Q: What does HSE06 hybrid DFT give for monoclinic BCdH5 (C2/c)?
A: The shortest center-to-vertex distance in the Cd coordination polyhedron is 1.836 angstrom and the maximum first-shell Cd–neighbour separation r_max is 1.836 angstrom.

Task: estimate the GGA-PBEsol result for Sc4SeTe5 (Imm2).
Answer: V/N 26 Å³ per atom

Task: estimate the r2SCAN meta-GGA result for orthorhombic Mo13Nb3 (Amm2) (-1.6% equibiaxial strain in (001)).
Answer: maximum first-shell Nb–neighbour separation r_max 2.778 angstrom and strain perpendicular to the (001) plane 1.607 %

Q: What does non-SCC DFTB (tight binding) give for tetragonal O2Si (I41/amd) (uniaxial strain ∥ [100]: +1%, transverse dimensions constant)?
A: The strain-induced change in total energy is 0.915 meV/atom and the σ (uniaxial, tension positive) is 1.541 GPa.

Task: estimate the r2SCAN meta-GGA result for rhombohedral CdO6Sc2Sn (R3) ([0001] axis strained uniaxially by -1%).
Answer: median energy of optical excitations 8.331 eV, strain-induced change in total energy 0.774 meV/atom and σ (uniaxial, tension positive) -1.748 GPa

Q: What does PET-OMat-S (machine-learned potential) give for tetragonal HfRh6Sn (P4/mmm)?
A: The ΔE_f is -0.5 eV per atom.

Q: What does GGA-PBEsol give for tetragonal Cd2GaLiTe4 (I-4)?
A: The wavenumber of the lowest-lying optical phonon at the Brillouin zone centre (negative if imaginary) is 38.71 1/cm.

Q: What does r2SCAN meta-GGA give for In3B2As2Sb3 (R3m)?
A: The V/N is 26 Å³ per atom.

Task: estimate the r2SCAN meta-GGA result for L12 Rh3Ta.
Answer: single-crystal elastic constant C44 201.5 GPa, Poisson's ratio (Hill) 0.261, longitudinal wave speed c_L in a polycrystal 5.993 km s⁻¹, transverse sound velocity v_t of the polycrystalline aggregate 3.409 km s⁻¹ and θ_D from elastic constants 462.9 K

Task: estimate the DFT-LDA result for orthorhombic CoNi4PtW6 (Amm2) (-4.5% equibiaxial strain in (100)).
Answer: computed band gap 0.0 eV

Q: What does PET-MAD-S 1.6 (machine-learned potential) give for trigonal ordered Rb0.5K0.5PbAs (P3m1)?
A: The wavenumber of the lowest-lying optical phonon at the Brillouin zone centre (negative if imaginary) is 33.17 1/cm.

Task: estimate the HSE06 hybrid DFT result for cubic KO3Ru (Pm-3m).
Answer: V/N 11 Å³ per atom